At the r2SCAN level, La2H2TeS [P-3m1, no. 164] shows a calculated spin-orbit-corrected direct band-gap energy of 1.88 eV.
At the r2SCAN+rVV10 level, C10H8CdCl2I2N2 [P21/c, no. 14] shows a calculated spin-orbit-corrected direct band-gap energy of 2.92 eV.
At the r2SCAN+rVV10 level, NaTlBeCl4 [P21/m, no. 11] shows a calculated spin-orbit-corrected direct band-gap energy of 4.61 eV.
At the r2SCAN+rVV10 level, ordered LiAlTe1.5Se0.5 [C2, no. 5] shows a calculated spin-orbit-corrected direct band-gap energy of 2.54 eV.
At the r2SCAN+rVV10 level, Ba2BiTaS6 [C2/m, no. 12] shows a calculated spin-orbit-corrected direct band-gap energy of 1.05 eV.
According to r2SCAN, Rb3Rh2IrSe6 [C2/m] has a calculated spin-orbit-corrected direct band-gap energy of 1.17 eV.
At the r2SCAN+rVV10 level, Ca3Te2S [P-3m1] shows a calculated spin-orbit-corrected direct band-gap energy of 2.63 eV.
At the r2SCAN+rVV10 level, Na2CeI6 [R-3] shows a calculated spin-orbit-corrected direct band-gap energy of 0.84 eV.
According to r2SCAN+rVV10, Na6HgTe4 [Imm2, no. 44] has a calculated spin-orbit-corrected direct band-gap energy of 0.55 eV.
According to r2SCAN+rVV10, La2ThSe5 [Pnma] has a calculated spin-orbit-corrected direct band-gap energy of 1.28 eV.
According to r2SCAN+rVV10, ordered Ac2Se0.5S2.5 [Immm, no. 71] has a calculated spin-orbit-corrected direct band-gap energy of 1.43 eV.
According to r2SCAN, Pb(N3)Cl [P21/m] has a calculated spin-orbit-corrected direct band-gap energy of 2.93 eV.
At the r2SCAN level, Ra4ScWReO12 [R3m] shows a calculated spin-orbit-corrected direct band-gap energy of 2.34 eV.
At the r2SCAN+rVV10 level, CsGeICl2 [Cm, no. 8] shows a calculated spin-orbit-corrected direct band-gap energy of 1.01 eV.
At the r2SCAN+rVV10 level, IrTe8I5 [P-1, no. 2] shows a calculated spin-orbit-corrected direct band-gap energy of 0.91 eV.
At the r2SCAN level, NaBi3O2(AsO4)2 [P1, no. 1] shows a calculated spin-orbit-corrected direct band-gap energy of 2.86 eV.